DFT results

Formula  System  Theory  Remark  Total Bader charge of the molecule [e]  max. bond length (molecule) [Å]  Greatest distance moved by any atom of the glass [Å]  Deformation energy of the glass [eV]
Si52N56H16 supercell representing Si-rich amorphous SiN:H with 13 at% H  one NH3 molecule, at one cell's bottleneck, in a ring of 8 Si and 7 N atoms, centred 1.47 Å from the nearest atom of the undisturbed glass, closest contact H to H 1.57 Å, at the transition state  r2SCAN+rVV10  the glass is a bond-switching model; for the intact gas, which may also react with the glass; one of the path's saddles is unconfirmed, so the barrier may be too low; a lower path may be missing  -0.03  1.014  0.73  1.56